Simulation summary

According to r2SCAN+rVV10, a 5-atom Sn cluster on α-cristobalite SiO2(101) with 2.4 OSiMe3 and 2.4 OH per nm² (lowest flat-lying form) (remark: the flat form isn't level) has a shortest Sn-Sn distance within the cluster of 2.77 Å, a shortest distance to a surface H atom of 3.03 Å, a net Bader charge on the cluster of 0.09 e, a net Hirshfeld spin moment on the cluster of 0.0 μB and an adhesion energy against the free cluster frozen in this shape (positive if bound) of 0.45 eV.
At the r2SCAN+rVV10 level, a 2-atom Sn cluster on TiN(111) terminated by a complete O layer at the positions of the next N layer (lowest-energy 2D structure, lying flat) (remark: an idealized termination) shows a shortest Sn-Sn distance within the cluster of 3.76 Å, a shortest distance to a surface O atom of 2.12 Å, a net Bader charge on the cluster of 2.73 e, a net Hirshfeld spin moment on the cluster of 0.0 μB and an adhesion energy against the free cluster frozen in this shape (positive if bound) of 4.17 eV.